Within DFT (r2SCAN), a neutral Mo vacancy (site 5 of 7) in W2Mo13 [P-1] (30-atom cell) is found to have a D(E) averaged from about 0.4 eV below to about 0.4 eV above E$_{F}$ of 0.602 states/eV per atom.
Within DFT (PBEsol), Au3Cu2In [Cmmm] (remark: without LO-TO splitting) is found to have a top zone-centre optical mode of 193 1/cm.
The (010) surface of intermetallic NbPd$_{2}$ [#71] (7.8 Å film) was studied in DFT (r2SCAN), where its ⟨d$_{NN}$⟩ equals 2.732 Å, its slab thickness d between the centres of the outermost atoms equals 5.946 Å and its min. internuclear distance equals 2.700 Å.
Within DFT (r2SCAN), the (110) surface of WRu3CoSi5 [P4mm] (6.2 Å film) is found to have a surface energy σ of 1.49 J/m2.